Compound & Symmetry & Case & Method & Result \\
\hline
SnReMoS$_6$ & P3m1 & - & TPSS & magnetic moment 0.08 μB per atom \\
La2TaNbO8 & C2 & -0.8% biaxial strain in the (100) plane & SevenNet-l3i5 (machine-learned potential) & volume 14.0 Å³ per atom \\
rock-salt lead sulfide & - & (110) in-plane biaxial strain of -0.5% & PET-MAD-S 1.6 (machine-learned potential) & lowest ω$_{opt}$(Γ) (< 0 if imaginary) 73.10 cm-1 \\
Sb$_2$Ga$_2$SSe$_5$ & P$\bar{3}$m1 & - & r2SCAN+D3(BJ) & volume 23.7 Å³ per atom \\